Simulation summary

Calculations on the (001) surface of Cr2As (space group P4/nmm) (12.4 Å film) with r²SCAN yield a vacuum work function of 3.6 eV. Calculations on a neutral Al interstitial in InAl4Sb5 (space group I-4m2) (30-atom cell, from the pure elements) with HSE (remark: doubtful: it includes the strain energy of another functional's geometry) yield a defect formation energy of 2.5 eV. With r²SCANh, we obtain for the neutral Rh self-interstitial in HgRhF6 (space group R-3, No. 148) (32-atom simulation cell) a calculated maximum bandgap in the neighbourhood of the Fermi energy of 1.742 eV, a calculated energy gap between occupied and unoccupied states of 0.000 eV, a M_tot per cell of 1 μB and a maximum atom-resolved spin moment of 0.212 μB. With GGA-PBEsol, we obtain for Mn substituting for Al in NbRu2Al (space group Fm-3m) (1 in 8) a density of states within about 0.4 eV of the Fermi energy of 0.270 states/eV per atom, a spin polarisation of the electronic states near the Fermi level of 28.92 %, a M_tot per cell of 4.119 μB and a maximum atom-resolved spin moment of 3.477 μB. Calculations on the LaRuSbO6(11-20) surface (space group P312, No. 149) (10.5 Å thin film) with r²SCAN yield a net magnetic moment μ of 0.1 μ_B/atom. With rVV10, we obtain for S at a substitutional site in 3R graphite (C) (1 out of 64) a substitution energy of 3.9 eV. With HSE, we obtain for ordered CuAlS1.5Se0.5 (space group C2, No. 5) a calculated maximum bandgap in the neighbourhood of the Fermi energy of 2.867 eV and a calculated energy gap between occupied and unoccupied states of 2.867 eV. Calculations on the In3AsSb2(100) surface (space group Cmc21, No. 36) (8.7 Å thin film) with WC (remark: doubtful: it includes the strain energy of another functional's geometry) yield a surface formation energy of 0.5 J/m^2. With rVV10, we obtain for a 2D sheet of ordered BiSbSe1.5Te1.5 (space group P2/m, No. 10) (2L) a cleaving energy of 0.4 J/m^2. Calculations on the (001) surface of K2CdGeSe4 (space group I-42m) (13.6 Å film) with HSE yield an ionization potential (IP) of 5.8 eV. Calculations on Hf2TaRu (space group P4/mmm, No. 123) with GGA-PBEsol yield a density of states within about 0.2 eV of the Fermi energy of 0.871 states/eV per atom, an average Fermi velocity of 4.555 10⁵ m/s, a shear modulus (VRH average) of 78.48 GPa, a polycrystalline Young's modulus (Hill) of 204.7 GPa, an elastic stiffness c11 of 303.4 GPa and an elastic stiffness c12 of 112.8 GPa. With GGA-PBEsol, we obtain for the neutral N self-interstitial in In4NAs3 (space group P-4m2, No. 115) (32-site supercell, all Δμ = 0 relative to the elemental phases) (remark: doubtful) a defect formation energy of 0.6 eV. As measured, bulk Ca3N2 (α, anti-bixbyite, Ia-3) has a band gap of 1.55 eV. Calculations on the (10-10) surface of Ca3N2 (space group R-3c) (7.1 Å film) with PBEsol+D3(BJ) (remark: doubtful: the gap is so narrow that the bands may be crossed or inverted) yield a calculated bandgap of 0.1 eV. Calculations on the AlNbCN(11-20) surface (space group P3m1, No. 156) (9.7 Å thin film) with LDA (remark: doubtful: it includes the strain energy of another functional's geometry) yield a surface formation energy of 1.9 J/m^2. Calculations on the BaMgBiH(101) surface (space group P4/nmm, No. 129) (8.4 Å thin film) with LDA yield a calculated bandgap of 1.0 eV. With rev-vdW-DF2, we obtain for Bi2SeSCl2 (space group Pmc21, No. 26) (remark: doubtful: the cell and its end members may not have kept one structure) an alloy formation enthalpy from the Pnma parent compounds BiSCl and BiSeCl of 6.226 meV atom⁻¹. Experiment gives CoPd3 (phase not stated) an ordered moment of 2 μB (for Co, neutron diffraction). Calculations on CoPd3 (space group R-3m) with GGA-PBEsol yield a density of states within about 0.2 eV of the Fermi energy of 1.081 states/eV per atom, an average Fermi velocity of 3.520 10⁵ m/s, a spin polarisation of the electronic states near the Fermi level of -49.53 % and a maximum atom-resolved spin moment of 2.010 μB. With r²SCAN, we obtain for the BaMgPtGe2(100) surface (space group I-4m2, No. 119) (8.8 Å thin film) an average distance from each atom to its closest neighbor of 2.709 Å, a distance between the top and bottom atomic planes of the slab of 6.795 Å and a shortest interatomic distance of 2.480 Å. Calculations on HfTiAg2 (space group P4mm) with PET-OMAD-S (machine-learned potential) yield a shear modulus (VRH average) of 53.60 GPa, a polycrystalline Young's modulus (Hill) of 140.3 GPa, an elastic stiffness c11 of 159.3 GPa, an elastic stiffness c12 of 117.4 GPa, an elastic stiffness c13 of 97.01 GPa and an elastic stiffness c33 of 159.1 GPa. With HSE, we obtain for Cd2GeAs4 (space group Pnma, No. 62) (remark: doubtful: it includes the strain energy of another functional's geometry) an E_form of -0.2 eV/atom. With GGA-PBEsol, we obtain for Li replacing Cu (site 2 of 3) in CoNi3Cu4 (space group P4mm, No. 99) (1 out of 16) a density of states within about 0.4 eV of the Fermi energy of 0.873 states/eV per atom, a spin polarisation of the electronic states near the Fermi level of -54.03 %, a M_tot per cell of 12.27 μB and a maximum atom-resolved spin moment of 1.641 μB. Calculations on Pb substituting for In (site 2 of 8) in In8N5As3 (space group P3m1) (1 in 24) with r²SCAN yield a density of states within about 0.4 eV of the Fermi energy of 0.131 states/eV per atom. With PET-OMat-S (machine-learned potential), we obtain for the neutral Zn self-interstitial in ordered Hg0.4Zn0.6S0.8Se0.2 (space group I-4m2, No. 119) (30-site supercell, all Δμ = 0 relative to the elemental phases) a defect formation energy of 1.6 eV. With r²SCAN, we obtain for S substituting for Br (15-fold site) in Sr7H12Br2 (space group P-6) (1 in 6) an a of 10.00 Å, a c-axis lattice parameter of 4.013 Å, an average distance from the dopant site to its 15 nearest neighbors of 3.257 Å and an atomic volume change ΔΩ/Ω_0 of -0.623 %. With HISS, we obtain for the ordered Hg0.4Zn0.6Se0.2Te0.8(11-20) surface (space group R3m, No. 160) (8.7 Å thin film) an ionization potential (IP) of 5.9 eV. Calculations on MoAl2 (space group Cmcm, No. 63) with HSE (remark: doubtful: it includes the strain energy of another functional's geometry) yield an E_form of -0.4 eV/atom. With PBEsol+SOC, we obtain for Ce replacing Sr in cubic perovskite SrTiO3 (doped with 12.5% cerium) (remark: doubtful: the moment doesn't fit the electron count, so bands are partly filled on this k-mesh) a M_tot per cell of 0.738 μB, a maximum atom-resolved spin moment of 0.797 μB and a maximum absolute m_orb over all atomic sites of 0.574 μB. With HSE, we obtain for a neutral Bi vacancy (site 1 of 2) in TiBi2FeO6 (space group R3, No. 146) (30-atom simulation cell) an average outward relaxation of the first-neighbor shell around the defect of 0.242 Å and a maximum atomic displacement in the host lattice of 0.345 Å. Calculations on the TaNb2C3(100) surface (space group P4/nmm, No. 129) (9.4 Å thin film) with r²SCAN+SOC yield a surface formation energy of 3.2 J/m^2. With HSE, we obtain for Ag substituting for Pt (site 2 of 3) in Pt3Al (space group P4/mbm) (1 in 24) a substitution energy of 0.8 eV. Calculations on the LaCoBN(100) surface (space group P4/nmm, No. 129) (12.9 Å thin film) with MACE-MPA-0 (machine-learned potential) yield a surface formation energy of 1.7 J/m^2. With GGA-PBEsol, we obtain for a neutral P vacancy (5-fold site) in Sc2Ru12P7 (space group P-6, No. 174) (42-site supercell, all Δμ = 0 relative to the elemental phases) a defect formation energy of 4.7 eV.